Crystal & Space group & Functional & Result \\
\hline
monoclinic C14H14MnN10 & #14 & r²SCAN+rVV10 & H 1s PDOS per atom integrated over occupied states 0.6; occupied H 1s band center relative to the valence band maximum -6.57 eV \\
HgSbI3 & R-3 & r²SCAN+rVV10 & Hg 5d PDOS per atom integrated over occupied states 10; occupied Hg 5d band center relative to the valence band maximum -4.94 eV; Sb 5s PDOS per atom integrated over occupied states 2.0; occupied Sb 5s band center relative to the valence band maximum -8.79 eV; Sb 5p PDOS per atom integrated over occupied states 2.4; I 5p PDOS per atom integrated over occupied states 5.2 \\
monoclinic Cs2Ce3S6 & #12 & r²SCAN+rVV10 & Cs 5p PDOS per atom integrated over occupied states 6.0; E_F-referenced center of mass of the occupied Cs 5p partial DOS -8.87 eV; Ce 5d PDOS per atom integrated over occupied states 1.9; Ce 4f PDOS per atom integrated over occupied states 1.1; E_F-referenced center of mass of the occupied Ce 4f partial DOS -0.65 eV; S 3p PDOS per atom integrated over occupied states 4.7 \\
monoclinic CuSeF & #10 & DFT (r2SCAN) & Cu 3d PDOS per atom integrated over occupied states 9.5; E_F-referenced center of mass of the occupied Cu 3d partial DOS -2.01 eV; Se 4p PDOS per atom integrated over occupied states 4.1; E_F-referenced center of mass of the occupied Se 4p partial DOS -3.82 eV; F 2p PDOS per atom integrated over occupied states 5.7; E_F-referenced center of mass of the occupied F 2p partial DOS -5.04 eV \\
monoclinic Mg2FeGe2 & #12 & DFT (r2SCAN) & Fe 3d PDOS per atom integrated over occupied states 6.9; E_F-referenced center of mass of the occupied Fe 3d partial DOS -2.47 eV; Ge 4s PDOS per atom integrated over occupied states 1.6; E_F-referenced center of mass of the occupied Ge 4s partial DOS -8.94 eV; Ge 4p PDOS per atom integrated over occupied states 3.7; E_F-referenced center of mass of the occupied Ge 4p partial DOS -3.26 eV \\
tetragonal Ag12ZnSn3 & #123 & DFT (r2SCAN) & Ag 4d PDOS per atom integrated over occupied states 9.8; E_F-referenced center of mass of the occupied Ag 4d partial DOS -5.04 eV; Zn 3d PDOS per atom integrated over occupied states 10; E_F-referenced center of mass of the occupied Zn 3d partial DOS -7.71 eV; Sn 5s PDOS per atom integrated over occupied states 1.7; E_F-referenced center of mass of the occupied Sn 5s partial DOS -7.43 eV \\
rhombohedral NaHg6F12 & #148 & DFT (r2SCAN) & Hg 5d PDOS per atom integrated over occupied states 9.9; E_F-referenced center of mass of the occupied Hg 5d partial DOS -6.25 eV; F 2p PDOS per atom integrated over occupied states 5.7; E_F-referenced center of mass of the occupied F 2p partial DOS -5.06 eV \\
tetragonal Y2Cu3ZnGe4 & #115 & DFT (r2SCAN) & Y 4d PDOS per atom integrated over occupied states 2.2; E_F-referenced center of mass of the occupied Y 4d partial DOS -2.93 eV; Cu 3d PDOS per atom integrated over occupied states 9.7; E_F-referenced center of mass of the occupied Cu 3d partial DOS -3.78 eV; Zn 3d PDOS per atom integrated over occupied states 9.9; E_F-referenced center of mass of the occupied Zn 3d partial DOS -7.90 eV \\